Computed values

optB88-vdW//rev-vdW-DF2 run on the reaction CH3CH2I* → C2H5* + I* on Mo(110) precovered with 5.3 Br per nm², 1.12 nm² cell (remark: the same calculation in rev-vdW-DF2 missed its lab check on clean surfaces' barriers; the layer rearranges into a higher form than its reference, and a lower one may exist; any barrier to entering the layer is left out) finished: apparent activation barrier, referenced to the gas-phase reactant = -0.49 eV